Calculations on neutral antisite tellurium on the mercury sublattice (TeHg) (site 1 of 2) in CuGaHg2Te4 (space group #82) (32-atom cell, from the pure elements) with AM05 (remark: doubtful: it includes the strain energy of another functional's geometry) yield a formation energy of 1.60 eV.
Calculations on AuIr2Si2(101) surface (space group #139) (6.9 Å film) with BEEF-vdW (remark: doubtful: it includes the strain energy of another functional's geometry) yield a surface energy of 1.94 J/m².
Calculations on a chlorine-on-carbon substitution (ClC) in copper(I) tetracyanoborate (CuBC4N4) (space group #215) (1 in 16) with PBEsol yield a lattice constant a of 5.378 Å, a mean distance from the doped site to its nearest neighbour of 1.627 Å and a change in volume per atom of 0.380 %.
Calculations on a neutral hafnium-site vacancy (VHf) (site 1 of 3) in Hf3S4Te2 (space group #156) (36-atom cell, from the pure elements) with rev-vdW-DF2 (remark: doubtful: it includes the strain energy of another functional's geometry) yield a formation energy of 4.67 eV.
Calculations on Mg2NaP2Rb (space group #99) with PBEsol (remark: doubtful) yield a mean electronic relative permittivity of 6.679 and a long-wavelength refractive index (mean over directions) of 2.584.
Calculations on an isolated sheet of Ge6Se8Sn with GAM yield an electron affinity of 4.48 eV.
With HSE06, we obtain for a neutral La-on-In antisite in La2Zn2In (space group P4/mbm) (30-atom cell, from the pure elements) (remark: doubtful: it includes the strain energy of another functional's geometry) a formation energy of 1.67 eV.
Calculations on Be substituting for Sn (site 1 of 2) in FeSn2 (space group Fmmm) (1 in 24) with PBEsol+DMFT yield a largest lasting moment of a d shell in the paramagnet of 1.422 μB and a largest instantaneous moment of a d shell of 2.132 μB.
With r2SCAN+rVV10, we obtain for the (110) surface of LaAgInGa (space group F-43m) (12.6 Å film) a surface energy of 0.90 J/m².
With PBEsol, we obtain for the (311) face of elemental silicon (Si) (13.1 Å film, hydrogen-capped) an electron affinity of 3.89 eV.
With N12, we obtain for a tin-on-bismuth substitution (SnBi) in BiLuO6Sr2 (space group #148) (1 in 4) a net spin moment of the cell of 1 μB and a largest spin moment on one atom of 0.105 μB.
Calculations on a palladium-on-iridium substitution (PdIr) (13-fold site) in BIr6Ti2 (space group #123) (1 in 24) with r2SCAN+rVV10 yield a density of states within about 0.4 eV of the Fermi level of 0.368 states/eV per atom.
Calculations on a lead-on-indium substitution (PbIn) (site 4 of 6) in AlIn6Sb7 (space group #8) (1 in 18) with HSE06 (remark: doubtful) yield a net spin moment of the cell of 0.500 μB and a largest spin moment on one atom of 0.043 μB.
With r2SCAN, we obtain for the (100) surface of W3Mo (space group I4/mmm) (8.9 Å film) a mean distance to the nearest neighbour of 2.676 Å, a distance between the film's outermost nuclei of 6.605 Å and a shortest distance between two atoms of 2.669 Å.
With MACE-MPA-0 (machine-learned potential), we obtain for Au2MgMn (space group #123) a lowest optical phonon at the zone centre (negative if imaginary) of 64.85 cm⁻¹.
With rev-vdW-DF2, we obtain for a bismuth-on-antimony substitution (BiSb) in O2SbSc2 (space group #139) (1 in 5) a density of states within about 0.4 eV of the Fermi level of 0.134 states/eV per atom.
With PBEsol, we obtain for the (100) surface of SrLaGe4 (space group I-4m2) (4.5 Å film) a work function of 3.54 eV.
With r2SCAN+SOC, we obtain for Cs2Hg3Ge2S8 (space group P-1) (remark: doubtful: it includes the strain energy of another functional's geometry) a formation energy of -0.70 eV per atom.
Calculations on MgS3Sr2(10-10) surface (space group #164) (14.0 Å film) with HSE06 yield a surface energy of 0.87 J/m².
With optB86b-vdW, we obtain for AlCo2MnSc2 (space group #12) (remark: doubtful: it includes the strain energy of another functional's geometry) a formation energy of -0.38 eV per atom.
With PET-MAD-S 1.6 (machine-learned potential), we obtain for LaPdGeN (space group P4/nmm) a bulk modulus of 116 GPa.
Calculations on LiRhS2 (space group #164) with rev-vdW-DF2 yield a bulk modulus of 75 GPa.
Calculations on a (100) thin film of Ir3W (about 9 Å thick ({0001} on the underlying hexagonal axes), with Ni for the outermost Ir) with PBEsol yield a density of states within about 0.2 eV of the Fermi level of 0.905 states/eV per atom.
With r2SCAN+rVV10, we obtain for CrO4Pd(110) surface (space group #109) (6.7 Å film) a net magnetic moment of 0.11 μB per atom.
With PBEsol, we obtain for the (110) surface of Nb3SiN (space group Cmcm) (6.3 Å film) a calculated band gap of 0.00 eV.
With r2SCAN, we obtain for HfSn4Ti6 (space group #166) a lattice constant a of 5.693 Å, a lattice constant c of 22.48 Å, a density of 7.423 g/cm³, a mean distance to the nearest neighbour of 2.809 Å and a shortest distance between two atoms of 2.779 Å.
With PET-OMat-S (machine-learned potential), we obtain for FeMnSnTa (space group #216) a longitudinal speed of sound in a polycrystal of 5.597 km/s, a transverse speed of sound in a polycrystal of 3.117 km/s and an elastic Debye temperature of 424.3 K.
With r2SCAN, we obtain for a rhenium-on-molybdenum substitution (ReMo) in MoNb7 (space group #139) (1 in 4) a lattice constant a of 4.627 Å, a lattice constant c of 13.14 Å, a mean distance from the doped site to its 8 nearest neighbours of 2.806 Å and a change in volume per atom of -0.295 %.
With HSE06, we obtain for Co2GeSiV (space group #63) a calculated band gap of 0.00 eV.
Calculations on HgKRbTe (space group #216) with PBEsol yield a calculated widest gap near the Fermi level of 1.857 eV and a calculated gap between filled and empty levels of 1.857 eV.
With PBEsol, we obtain for an iron-on-cobalt substitution (FeCo) (site 1 of 2) in tavorite CoFLiO4S (1 in 4) a substitution energy of -0.68 eV.
With r2SCAN+D3(BJ), we obtain for Mo3Se7TeV (space group #156) a density of states within about 0.4 eV of the Fermi level of 0.166 states/eV per atom, a spin polarisation near the Fermi level of -11.57 % and a largest spin moment on one atom of 1.101 μB.